We ran rVV10 on C<sub>30</sub>H<sub>18</sub> in P2<sub>1</sub>/c (at 6 GPa) (remark: doubtful: the cell isn't fully relaxed) and found that its theoretical band gap is 1.97 eV.

We ran HSE06 hybrid DFT on PbSrPI in Pmm2 and found that its theoretical band gap is 0.67 eV.